Simulation summary

potassium aluminum oxide (KAlO2) (Pbca, No. 61) by r2SCAN -> electronic part of the relative permittivity (εel) 2.59, minimum optical vibrational frequency 25 cm^-1, frequency of the highest optical mode at the Γ point (LO–TO splitting included) 932 cm^-1, K vibrational wavenumber (in phase with its own images) 142 cm^-1